Simulation summary

| compound | space group | method | conduction-band effective mass [m_0] |
|---|---|---|---|
| BaTa2V2O11 | R-3m | DFT-r2SCAN | 1.20 |